First-principles data

| Formula | Case | Functional | Length of its N-Ga bond to the surface (before the kick) [Å] | Mean N-H bond length within the group (before the kick) [Å] | Total Bader charge of the group (before the kick) [e] | Bader charge of the kicked N (before the kick) [e] | Mean Bader charge of the Ga bonded to it (before the kick) [e] |
|---|---|---|---|---|---|---|---|
| NH2,H-passivated GaN(10-10) (1 NH2 per outermost Ga, 1 H per outermost N) | recoil ejection of NH2 from the surface, kick along the outward normal to the group NH2 as a whole, which has 1 N-Ga bond to the surface and whose N lies 0.73 Å below the highest atom, 0.99 nm² cell at 0 K | r²SCAN | 1.89 | 1.02 | -0.57 | -1.41 | 1.63 |